{"compound": "In₂O₃ in the amorphous state", "system": "In atom (bonded to 6 O; 3.76 Å from the defect) at interstitial H (charge -1; as a hydroxyl; nearest metals In at 2.6 Å, In at 2.6 Å, In at 2.8 Å, In at 2.9 Å and In at 3.0 Å)", "method": "HSE06 on r²SCAN geometries", "remark": "such values missed their lab check, which had only other elements; a learned potential made the glass; it may ionize in a larger cell; metals trap two of the electrons, and in HSE06 such forms are almost never as stable as charge +1; includes a lasting rearrangement of the glass", "quadrupole coupling C_Q of ¹¹⁵In [MHz]": 227}
{"compound": "Mo(110) without adsorbates", "system": "one impact of a neutral 25 eV Ar atom, incident along the normal, on a line that passes 1.56 Å from Mo at the top and 1.68 Å from Mo at the top, slab at 0 K", "method": "r²SCAN molecular dynamics", "remark": "not checked against measurements; one trajectory, not a mean", "number of the slab's bonds left broken": 0.00}
{"compound": "gas-phase reaction e + SiHClBrI → SiClBrI + H⁺ + 2e", "method": "PBE0-D3(BJ)//ωB97X-D3(BJ)", "remark": "not checked against measurements", "thermochemical threshold energy at 0 K [eV]": 17.13}
{"compound": "orthorhombic NiSi", "space_group": "Pnma, orthorhombic", "system": "MnP-type structure, axes b < a < c, in shear on (101) along [010], other stresses relaxed", "method": "r2SCAN", "stiffness of the softest long-wavelength acoustic wave (at 10.5% shear strain) [GPa]": 21.8}
{"compound": "amorphous hydrogenated silicon carbonitride (a-SiCN:H) containing 39 at.% hydrogen (Si₃₆N₂₂C₂₈H₅₄ model)", "system": "reaction Si-N + NH3 → Si-NH2 + H-N of one molecule with one Si-N bond, lowest found in a search over such bonds", "method": "r²SCAN on r²SCAN+rVV10 geometries", "remark": "barely checked against measurements; the glass is a bond-switching model; probably about 0.2 eV too low, to judge by coupled cluster on molecules", "transition-state energy (relative to the free gas and the empty glass) [eV]": 0.95}
{"compound": "gaseous PH2Me", "system": "name: methylphosphine", "method": "PBE0-D3(BJ)//ωB97X-D3(BJ)", "remark": "not checked against measurements", "adiabatic ionization energy [eV]": 8.80}
{"compound": "amorphous ternary oxide containing gallium and zinc in a mole ratio of 1 to 1", "system": "O atom (bonded to 3 Ga and 1 Zn at 1.89 to 2.01 Å), defect-free, quenched sample 2", "method": "r²SCAN with semicore states", "remark": "such values missed their lab check; a learned potential made the glass", "quadrupole coupling C_Q of ¹⁷O [MHz]": 2.78}
{"compound": "the gas-phase reaction Hf(CH3)2Cp2 + C6H5OH → Hf(OC6H5)(CH3)Cp2 + CH4", "system": "second reactant: a molecular model of a phenolic hydroxyl; surface modeled: an oxidised carbon mask, or a resist", "method": "transition-state theory with Eckart tunneling on PW6B95-D3(BJ)//ωB97X-D3(BJ)", "remark": "not checked against measurements", "log10 of the rate constant in cm³ molecule⁻¹ s⁻¹ (100 °C, high-pressure limit)": -19.6, "log10 of the rate constant in cm³ molecule⁻¹ s⁻¹ (200 °C, high-pressure limit)": -19.2, "log10 of the rate constant in cm³ molecule⁻¹ s⁻¹ (300 °C, high-pressure limit)": -18.8, "log10 of the rate constant in cm³ molecule⁻¹ s⁻¹ (400 °C, high-pressure limit)": -18.6}
{"compound": "GaAs", "system": "Sn atom occupying an As lattice site (Sn_As), charge -1, no free-carrier scattering", "method": "r²SCAN + T-matrix and Boltzmann transport", "remark": "this method missed its lab check on dopants that give free carriers; the defect's scattering is probably a little low", "lattice thermal conductivity at 300 K (1e17 defects/cm³) [W/(m K)]": 42.5, "lattice thermal conductivity at 300 K (1e18 defects/cm³) [W/(m K)]": 42.3, "lattice thermal conductivity at 300 K (1e19 defects/cm³) [W/(m K)]": 40.5, "lattice thermal conductivity at 300 K (1e20 defects/cm³) [W/(m K)]": 31.3, "lattice thermal conductivity at 300 K (1e21 defects/cm³) [W/(m K)]": 16.8}
{"compound": "clean CoSi₂(111) with the surface stacking sequence Si/Co/Si", "system": "C atom (bonded to 3 C and Pt) of intact adsorbed Pt(MeCp)Me3, coverage 0.91 per nm²", "method": "RPBE ΔSCF on r²SCAN+rVV10 geometries", "remark": "not checked against measurements", "core-level C 1s binding-energy shift (relative to C bonded to 3 C and Pt in gaseous Pt(MeCp)Me3, after adding the adsorbate-free surface's work function) [eV]": -0.33}
{"compound": "amorphous SiOCN with 11 at.% H (Si₄₀O₄₀N₁₈C₁₀H₁₄ model)", "system": "reaction Si-N + H2O → Si-OH + H-N of one molecule with one Si-N bond, at one 1.73 Å bond picked as typical, with the attacked Si bonded to 2 O, 1 N and 1 C, and the leaving N to 3 Si at angles of 116° and 118° to the bond", "method": "r²SCAN on r²SCAN+rVV10 geometries", "remark": "not checked against measurements; the glass is a bond-switching model", "energy of the molecule beside the bond before it reacts (relative to the free gas and the empty glass) [eV]": -0.43}
{"compound": "wurtzite AlN(0001) sandwiched between short-circuited Mo-terminated MoN(0001) electrodes", "system": "8 cation planes thick, NiAs-type MoN strained to fit the film, abrupt single-domain model", "method": "PBEsol with a finer k-mesh on r²SCAN+rVV10 geometries", "remark": "the same calculation in r2SCAN+rVV10 missed its lab check; includes any change in the interface's bonding", "change in the electron barrier on polarization switching (pointing away from the electrode minus toward it) [eV]": -0.62}
{"compound": "single gas-phase pair of neutral K and Sb atoms", "system": "lowest electronic state found, relative to the separate atoms", "method": "scalar-relativistic MP2", "remark": "not checked against measurements", "interaction energy (0.25 Å apart) [eV]": 10043.3, "interaction energy (0.3 Å apart) [eV]": 6639.6, "interaction energy (0.35 Å apart) [eV]": 4480.8, "interaction energy (0.4 Å apart) [eV]": 3150.4, "interaction energy (0.45 Å apart) [eV]": 2292.6, "interaction energy (0.5 Å apart) [eV]": 1719.9}
{"compound": "the gas-phase dissociation SbF3 → SbF2 + F", "method": "B2GP-PLYP-D3(BJ)//ωB97X-D3(BJ)", "remark": "not checked against measurements", "bond dissociation energy at 0 K [eV]": 4.93}
{"compound": "non-crystalline Si₃N₄ with 4.3 surface NH₂ and 4.3 surface NH per square nanometer", "system": "reaction MoO2Br2 → MoO2Br2* (in which the surface's Si-N bond parts) at a full inhibitor layer of acetylacetone (enol) (bound by Hacac + NH2* → C5H7O2* + NH3; 3.4 per nm²), less one molecule per cell,, 1.16 nm² cell, gas at 10 Pa", "method": "transition-state theory on optB88-vdW//r²SCAN+rVV10", "remark": "not checked against measurements; an unconfirmed saddle; its edge-sharing tetrahedra may be unusually reactive; one patch of a glass that a learned potential made; the slab has a lower form; with estimated vibrations", "log10 of the rate constant of the reaction from the adsorbed state in s⁻¹ (400 °C)": -1.9}
{"compound": "hydroxylated (101) face of α-cristobalite SiO₂ with 4.9 OH nm⁻² present as single silanols", "system": "band of the antisymmetric C-H stretch of CH3 bonded to N (the lower in wavenumber of 2 such; 3 modes per cell) at the reacting site after the step O-Hf(C5H5)(NMe2)2* → O-HfH(C5H5)(NMe2)* + MeN=CH2 (earlier: HfCp(NMe2)3 binds at O-H and loses NMe2 as HNMe2), 1.6 nm² cell", "method": "PBEsol", "remark": "not checked against measurements; the product may have lower forms", "infrared intensity (per cell, field normal to the surface) [km/mol]": 2.8}
{"compound": "[Co(NH₃)₂(H₂O)₄]^2+ + NH₃ <=> [Co(NH₃)₃(H₂O)₃]^2+ + H₂O (aqueous)", "method": "ωB97M-V/SMD//B3LYP-D4 with no outer waters", "remark": "this method missed its lab check; the method's mean absolute error on like measurements is 8.1 log units", "log10 of the binding constant at 25 °C": 3.6, "standard Gibbs energy of reaction at 25 °C [kJ/mol]": -20.8}
{"compound": "atomic H adsorbed on Si-terminated tetragonal MoSi2(112) precovered with 4.8 Cl per nm²", "system": "1.24 nm² cell", "method": "RPBE//rev-vdW-DF2", "remark": "the same calculation in rev-vdW-DF2 missed its lab check on clean surfaces", "formation energy (against H2(g)) [eV]": -0.10, "change in adsorption energy from the clean surface (positive if weaker) [eV]": 0.38}
{"compound": "single gas-phase pair of neutral He and Cl atoms", "system": "lowest electronic state found, relative to the separate atoms", "method": "scalar-relativistic r²SCAN", "remark": "not checked against measurements", "interaction energy (2 Å apart) [eV]": 0.340, "interaction energy (2.2 Å apart) [eV]": 0.154, "interaction energy (2.4 Å apart) [eV]": 0.067, "interaction energy (2.6 Å apart) [eV]": 0.028}
{"compound": "a-InGaZnO₄ at a low density of 5.53 g/cm³", "system": "Ga atom (bonded to 4 O; 3.44 Å from the defect) at an O vacancy (charge 0; the missing O was bonded to 3 In and 1 Ga; nearest metals In at 1.5 Å, Ga at 1.8 Å, In at 2.6 Å, In at 2.7 Å and Ga at 3.2 Å)", "method": "r2SCAN", "remark": "not checked against measurements; a learned potential made the glass; includes a lasting rearrangement of the glass; with the core hole its sign may differ", "initial-state Ga 1s binding-energy shift (relative to its element's mean in the defect-free film) [eV]": -0.33, "initial-state Ga 1s binding-energy shift (relative to the same atom without the defect) [eV]": 0.01}
{"compound": "the gas-phase dissociative ionization e⁻ + Ru(C4H6)(CO)2 → Ru(C4H6)(CO) + CO⁺ + 2 e⁻", "system": "ligand: butadiene", "method": "PBE0-D3(BJ)//ωB97X-D3(BJ)", "remark": "not checked against measurements", "thermochemical threshold energy at 0 K [eV]": 15.97}
{"compound": "H-passivated Si(001)-2×1, except at the reaction site, with a single subsurface Ga atom just below that site", "system": "reaction SiHCl3(g) → SiHCl2* + Cl* (dissociative adsorption) at the two atoms of one dimer (bare Si and bare Si), 2.36 nm² cell", "method": "HSE06-D3(BJ)//r²SCAN+rVV10", "remark": "not checked against measurements", "adsorption energy before reaction (negative if bound) [eV]": -0.55, "reaction energy (from the separated reactants to the product) [eV]": -1.83}
{"compound": "the gas-phase dissociation Ni(OMe)⁻ → Ni + OCH3⁻", "method": "ωB97M-V//ωB97X-D3(BJ)", "remark": "not checked against measurements; the double hybrid and the other functionals disagree; a ground state's spin is unsure; an electronic state is unsure", "dissociation energy at 0 K [eV]": 2.45}
{"compound": "hexagonal Sc", "space_group": "P6₃/mmc, hexagonal", "system": "coherent (101̄2) twin boundary", "method": "PBEsol on r²SCAN geometries", "remark": "not checked against measurements", "fault energy [mJ/m²]": 172}
{"compound": "free-standing 2H-MoS₂ monolayer with C replacing one S atom and a neighbouring S atom missing from the same plane", "method": "rev-vdW-DF2", "remark": "such values missed their lab check", "transition level above valence band (+1/0) [eV]": -0.25, "transition level below conduction band (+1/0) [eV]": 1.98, "transition level relative to the vacuum level (+1/0) [eV]": -6.41, "transition level above valence band (0/-1) [eV]": 1.13, "transition level below conduction band (0/-1) [eV]": 0.60, "transition level relative to the vacuum level (0/-1) [eV]": -5.03}
{"compound": "the aqueous cleavage of the In-O bond of In(OH)2(H2O)-OIn(OH)2(H2O) (a cluster model of In2O3) by H3PO4", "system": "3 further explicit waters, etchant at 1 mol/L, a path on which the metal first binds the new group", "method": "PBE0-D3(BJ)/SMD//B3LYP-D4", "remark": "this method missed its lab check; includes the metal's uptake of water; the metal may hold too few waters; forms with a further bridge, which can be much lower, were left out", "Gibbs energy of the reactant complex relative to the separated reactants (25 °C) [kJ/mol]": -79.3, "Gibbs energy of the first transition state relative to the separated reactants (In-O forms, 25 °C) [kJ/mol]": -52.9, "Gibbs energy of the first intermediate relative to the separated reactants (with the bond whole and a new group other than water on the metal, 25 °C) [kJ/mol]": -64.9, "Gibbs energy of the second intermediate relative to the separated reactants (with the bond whole and a new group other than water on the metal, 25 °C) [kJ/mol]": -92.0, "Gibbs energy of the third transition state relative to the separated reactants (In-O forms, 25 °C) [kJ/mol]": -76.1, "Gibbs energy of the third intermediate relative to the separated reactants (with the bond whole and a new group other than water on the metal, 25 °C) [kJ/mol]": -96.0}
{"compound": "the reaction TiI2* → TiI* + I* on Si/Ti-terminated C54-TiSi2(131) (axes a < b < c)", "method": "rev-vdW-DF2", "remark": "this method missed its lab check", "activation barrier from the adsorbed reactant [eV]": 0.76}
{"compound": "Ge–H bond oxidation in Ge(GeH₃)₃-H (Ge cluster model) by aqueous HO₂⁻", "system": "3 further explicit waters, etchant at 1 mol/L, one-step oxidation", "method": "ωB97M-V/SMD//B3LYP-D4", "remark": "this method missed its lab check; probably too high, as this functional overestimates saddles with a long O-O bond", "electronic energy of the transition state relative to the separated reactants (Ge-O forms, H-O forms, Ge-H breaks and O-O breaks) [kJ/mol]": 82.3}
{"compound": "HfF₄(100) + 1 HfF₄ unit", "system": "added Hf atom (originally bonded to 6 F) carrying 1 Br (the surface has 1 F fewer), 1.52 nm² cell", "method": "r²SCAN+rVV10", "Bader charge of the Hf atom [e]": 2.77, "outward displacement of the Hf atom [Å]": 0.00, "length of the Hf atom's shortest bond to the surface [Å]": 2.07, "number of the Hf atom's remaining bonds to the surface": 4}
{"compound": "otherwise hydrogen-covered germanium (110) surface", "system": "reaction CH3* + H* → CH4(g) (recombinative desorption) at two bonded surface atoms (Ge-CH3 and Ge-H), 1.36 nm² cell", "method": "transition-state theory on RPBE//r²SCAN+rVV10", "remark": "r2SCAN+rVV10 missed its lab check on barriers; a higher saddle may lie on the way; the surface rearranged as it relaxed", "log10 of the rate constant of crossing the barrier in s⁻¹ (300 °C)": -6.6, "log10 of the rate constant of crossing the barrier in s⁻¹ (400 °C)": -3.6, "log10 of the rate constant of crossing the barrier in s⁻¹ (500 °C)": -1.4}
{"compound": "Ru(CH2CHCHCH2)(PhEt) adsorbed on Ru(10-15)", "system": "PhEt: ethylbenzene", "method": "rev-vdW-DF2", "remark": "this method missed its lab check", "adsorption energy (negative if bound) [eV]": -4.52, "formation energy (against Ru(s), CH4(g) and H2(g)) [eV]": 8.57}
{"compound": "amorphous oxide with a metal composition of In:Ga:Zn = 2:2:1", "system": "In atom (bonded to 5 O; 3.75 Å from the defect) at interstitial H (charge -1; as H on metal; nearest metals In at 1.8 Å, Ga at 2.7 Å, In at 2.9 Å, Ga at 3.3 Å and Ga at 3.7 Å)", "method": "LAK on r²SCAN geometries", "remark": "such values missed their lab check, which had only other elements; a learned potential made the glass; usually not the lowest form at this charge; includes a lasting rearrangement of the glass", "quadrupole coupling C_Q of ¹¹⁵In [MHz]": 139}